DFT results

r2SCAN+rVV10 run on H-covered Si0.5Ge0.5(100)-(2×1) in which both atoms of every dimer carry one H each, Ge2H6 adsorbed, 1.22 nm² periodic slab model (remark: one random arrangement of the alloy) finished: shortest distance from the molecule's Ge to the surface's H = 2.86 Å